{"formula": "InBi2Te4", "sg": "R-3m", "case": "two-dimensional crystal, 1 layer", "xc": "r2SCAN+D3(BJ)", "energy of cleavage [J m⁻²]": 0.35}
{"formula": "Ti2CuAl4", "sg": "R3m", "xc": "GGA-PBEsol", "V/N [Å^3/atom]": 15.5}
{"formula": "Hf2Ni4ZnGa", "sg": "P-3m1", "case": "(11-20) surface, 10.1 Å film", "xc": "vdW-DF3-opt2", "vacuum work function [eV]": 4.65}
{"formula": "Sr2Fe2OSe2F2", "sg": "I4/mmm", "xc": "GGA-PBEsol", "formation energy from the elements [eV/atom]": -2.00}
{"formula": "Ti4VN4", "sg": "I4/m", "case": "(001) surface, 8.4 Å film", "xc": "TM", "vacuum work function [eV]": 3.17}
{"formula": "ordered In0.875Ga0.125P0.5As0.5", "sg": "Pmm2", "case": "S(As) (next to 4 In), 1 in 8", "xc": "r²SCAN", "calculated largest spacing between adjacent energy levels near the Fermi level [eV]": 0.531, "calculated highest occupied to lowest unoccupied eigenvalue gap [eV]": 0.000}
{"formula": "Ir2PtAl3", "sg": "P4/mmm", "xc": "r²SCAN", "incompressibility [GPa]": 231}
{"formula": "Ba2Pb2Hf3ZrO12", "sg": "P-4m2", "xc": "GGA-PBEsol", "formation energy from the elements [eV/atom]": -2.97}